First-principles data

Formula; Theory; Remark; Result
cubic MgO(100) covered by cubic HfRu(100); r2SCAN+rVV10; this method failed a lab check: work of separation; W_sep 1.38 J/m²
orthorhombic CaNb₂O₄(010) covered by orthorhombic BiTaO₄(010); r2SCAN+rVV10; -; "W_sep 2.39 J/m²; minimum distance across the interface d_min 2.22 Å; interface dipole potential -0.0587 eV"
Pm-3m VRh3(110) on Fm-3m CeO2(110); r2SCAN+rVV10; this method failed a lab check: work of separation; W_sep 3.05 J/m²
hexagonal AlN(0001)A covered by cubic Ti₃InN(111), lattice match 2; r2SCAN+rVV10; this method failed a lab check: work of separation; W_sep 4.55 J/m²